Simulation summary

According to DFT-r2SCAN, a Zn atom (neighbours O at 1.89, 2.16, 2.19 and 2.29 Å; H at 1.63 Å; nearest metal In at 2.92 Å; 1.63 Å from the defect) at interstitial H (charge -1; as H on metal; nearest metals Zn at 1.6 Å, In at 2.0 Å, Zn at 3.2 Å, Zn at 3.3 Å and In at 3.7 Å) in low-density non-crystalline InGaZnO4 (mass density 5.53 g/cm³) (remark: such values missed their lab check; a learned potential made the glass; usually not the lowest form at this charge) has a ⁶⁷Zn NMR quadrupolar coupling parameter C_Q of -25.2 MHz and a quadrupole asymmetry parameter η of 0.77.